MACE-MPA-0+D3(BJ) (machine-learned potential) predicts that the (010) surface of LiInSe2 (Pna21) (8.6 Å film) has a surface energy of 0.56 J/m². PBE gives the (11-20) surface of InGaNAs (P3m1) (7.4 Å film) a surface energy of -0.19 J/m². PBEsol gives the (11$\bar{2}$0) surface of ferroelectric lithium metatantalate (t$_{film}$ = 5.1 Å) a surface energy of 1.12 J/m². PBE gives the (11$\bar{2}$0) surface of ZnSiN$_{2}$ (zinc silicon nitride) (P3m1, #156) (t$_{film}$ = 6.2 Å) a surface energy of 0.98 J/m². r2SCAN predicts that the (010) surface of ZrPtSi$_{2}$ (Pmc2$_{1}$, #26) (t$_{film}$ = 20.8 Å) (remark: doubtful: it includes the strain energy of another functional's geometry) has a surface energy of 2.45 J/m². BLYP predicts that the (101) surface of CoNiSi$_{4}$ (P4/mmm, #123) (t$_{film}$ = 12.3 Å) (remark: doubtful: it includes the strain energy of another functional's geometry) has a surface energy of 0.82 J/m². PBE predicts that the (110) surface of chalcopyrite CGSe (t$_{film}$ = 9.9 Å) (remark: doubtful: it includes the strain energy of another functional's geometry) has a surface energy of 0.30 J/m². PBE gives the (0001) surface of FeCo2 (P-3m1) (6.1 Å film) (remark: doubtful: it includes the strain energy of another functional's geometry) a surface energy of 2.19 J/m². PBEsol gives the (010) surface of Sc$_{2}$In$_{2}$AlN$_{5}$ (Imm2, #44) (t$_{film}$ = 4.5 Å) a surface energy of 0.96 J/m². PBE predicts that the (001) surface of La$_{2}$SO$_{6}$ (C2/c, #15) (t$_{film}$ = 12.1 Å) has a surface energy of 0.68 J/m². LDA predicts that the (100) surface of RhO2 (P42/mnm) (11.2 Å film) (remark: doubtful: it includes the strain energy of another functional's geometry) has a surface energy of 2.10 J/m². vdW-DF-C09 predicts that the (010) surface of Ta$_{2}$O$_{5}$ (ditantalum pentoxide) (Pmmn, #59) (t$_{film}$ = 19.5 Å) (remark: doubtful: it includes the strain energy of another functional's geometry) has a surface energy of 1.02 J/m². PBE gives the (100) surface of MgPb (Pmma, #51) (t$_{film}$ = 16.0 Å) a surface energy of 0.35 J/m². MEAM (force field) predicts that the (10$\bar{1}$0) surface of PdNi (R$\bar{3}$m, #166) (t$_{film}$ = 6.1 Å) has a surface energy of 1.53 J/m². PBE+D4 gives the (010) surface of InGaSb$_{2}$ (Cm, #8) (t$_{film}$ = 11.4 Å) (remark: doubtful: it includes the strain energy of another functional's geometry) a surface energy of 0.58 J/m². PBE predicts that the (110) surface of SnGeSSe (Pmc2$_{1}$, #26) (t$_{film}$ = 11.7 Å) (remark: doubtful: it includes the strain energy of another functional's geometry) has a surface energy of 0.27 J/m². PBE gives the (010) surface of AlBN$_{2}$ (Cm, #8) (t$_{film}$ = 4.0 Å) a surface energy of 2.51 J/m². PBE gives the (100) surface of CoNiAl$_{2}$ (I4/mmm, #139) (t$_{film}$ = 8.1 Å) a surface energy of 1.72 J/m². LDA gives the (11$\bar{2}$0) surface of PbSnSSe (R3m, #160) (t$_{film}$ = 8.5 Å) (remark: doubtful: it includes the strain energy of another functional's geometry) a surface energy of 0.38 J/m². PBEsol gives the (110) surface of η-AuSn$_{4}$ (Ccce, #68) (t$_{film}$ = 5.7 Å) a surface energy of 0.48 J/m². PET-OMAD-S (machine-learned potential) gives the (10$\bar{1}$0) surface of wurtzite boron monophosphide (t$_{film}$ = 8.3 Å) a surface energy of 1.74 J/m². LDA predicts that the (100) surface of GeSc2Te4 (I-4m2) (5.8 Å film) has a surface energy of 0.33 J/m². PBE predicts that the (001) surface of PdAu$_{2}$ (I4/mmm, #139) (t$_{film}$ = 12.1 Å) has a surface energy of 0.98 J/m². SevenNet-l3i5 (machine-learned potential) gives the (001) surface of ZrGeO$_{4}$ (zirconium orthogermanate) (I4$_{1}$/a, #88) (t$_{film}$ = 7.9 Å) a surface energy of 0.89 J/m².